First-principles data

## TaRu3 intermetallic in No. 221
PBEsol results
electronic density of states near the Fermi level (within about 0.2 eV): 1.096 states/eV per atom
mean magnitude of the group velocity on the Fermi surface: 4.896 10⁵ m/s

## NiCuAl intermetallic in No. 8, (010) surface plane, film thickness 4.1 Å
PBE results
electronic density of states near the Fermi level (within about 0.2 eV): 0.830 states/eV per atom

## sodium tin arsenide NaSn2As2 in No. 166, (11-20) surface plane, film thickness 4.1 Å
PBEsol results
electronic density of states near the Fermi level (within about 0.2 eV): 0.467 states/eV per atom

## MnFeCo intermetallic in No. 42
PBEsol results
remark: doubtful
electronic density of states near the Fermi level (within about 0.2 eV): 1.585 states/eV per atom
mean magnitude of the group velocity on the Fermi surface: 2.345 10⁵ m/s
spin polarisation of the electronic states near the Fermi level: 7.76 %

## ReFe3 in P63/mmc, (10-10) surface, 8.7 Å film
LDA results
remark: doubtful
electronic density of states near the Fermi level (within about 0.2 eV): 1.452 states/eV per atom

## titanium molybdenum carbide TiMoC2 in No. 166
PBEsol results
electronic density of states near the Fermi level (within about 0.2 eV): 0.330 states/eV per atom
mean magnitude of the group velocity on the Fermi surface: 5.298 10⁵ m/s

## TiSeTe in P3m1
r²SCAN+rVV10 results
electronic density of states near the Fermi level (within about 0.2 eV): 0.352 states/eV per atom
mean magnitude of the group velocity on the Fermi surface: 4.012 10⁵ m/s

## sodium gold lead germanide Na2Au2PbGe in No. 8
LDA results
electronic density of states near the Fermi level (within about 0.2 eV): 0.281 states/eV per atom